{"formula": "AlGa7N6P2", "sg": "P3m1", "case": "V_P (q = 0) defect (next to 4 Ga), 48-atom host supercell", "xc": "HSE06", "density of states within about 0.4 eV of the Fermi energy [states/eV per atom]": 0.079}